## SnCd₅ (R32, no. 155)
DFT-PBEsol results
length of lattice vector a: 5.325 Å
unit-cell parameter c: 16.36 Å

## HfSiC₂ (P3m1, no. 156), P_C (next to 1 Hf and 3 Si), substitution level 1/18
DFT-r2SCAN results
length of lattice vector a: 3.386 Å
unit-cell parameter c: 5.436 Å
average bond length at the dopant site (4 nearest neighbors): 2.418 Å
lattice volume change on a per-atom basis: 2.966 %